Computed values

1. alpha-Al2O3 (R-3c), C on O's site next to La on Al's site, charge -1, spin 1/2, about C1 symmetry, nucleus: Al with 5 O at 1.84 to 2.07 Å and 1 C at 1.91 Å, 1.91 Å from the atom with the most spin: r²SCAN on HSE06 geometries ²⁷Al CQ -14.0 MHz, local spin population from Voronoi analysis 0.007 electrons
2. AlN, Be_Al–Va_N, charge +1, spin 1/2, about Cs symmetry, nucleus: Al with 4 N at 1.88 to 1.91 Å, 3.0 Å from the atom with the most spin, mean of 2 alike: r²SCAN on HSE06 geometries (remark: the sign means little, as η is near 1) ²⁷Al CQ -2.65 MHz
3. monoclinic HfO2, Al_Hf–Ta_Hf, charge +1, spin 1/2, about C1 symmetry, nucleus: Al with 6 O at 1.84 to 2.10 Å, part of the defect, 2.08 Å from the atom with the most spin: r²SCAN on HSE06 geometries (remark: a lower, rearranged state exists; the sign means little, as η is near 1) ²⁷Al CQ -5.63 MHz
4. monoclinic ZrO2 (P2_1/c), Al_Zr–N_O, charge -1, spin 1/2, on the O site with 3 Zr at a mean 2.09 Å, about C1 symmetry, nucleus: Al with 5 O at 1.86 to 2.10 Å and 1 N at 2.00 Å, part of the defect, 2.0 Å from the atom with the most spin: PBEsol on HSE06 geometries (remark: this charge is never the stable one) ²⁷Al CQ 4.06 MHz, local spin population from Voronoi analysis -0.003 electrons
5. sinoite (Si2N2O), Al_Si–O_N, charge -1, spin 1/2, about C1 symmetry, nucleus: Al with 2 O at 1.71 to 1.74 Å and 2 N at 1.83 to 1.84 Å, part of the defect, 3.65 Å from the atom with the most spin: r²SCAN on HSE06 geometries (remark: this charge is never the stable one; the sign means little, as η is near 1) ²⁷Al CQ -2.84 MHz
6. GaN, Al_Ga–Mn_Ga, charge -1, spin 5/2, about C1 symmetry, nucleus: Al with 4 N at 1.85 to 1.91 Å, part of the defect, 3.18 Å from the atom with the most spin: PBEsol on HSE06 geometries ²⁷Al CQ -3.70 MHz, local spin population from Voronoi analysis 0.016 electrons
7. HfZrO4 (Pc), Al_Hf–Ta_Hf, polar orthorhombic phase, Hf and Zr in alternate (001) planes, charge -1, spin 1/2, about C1 symmetry, nucleus: Al with 6 O at 1.89 to 2.12 Å, part of the defect, 3.75 Å from the atom with the most spin: PBEsol on HSE06 geometries ²⁷Al CQ 2.55 MHz, local spin population from Voronoi analysis 0.000 electrons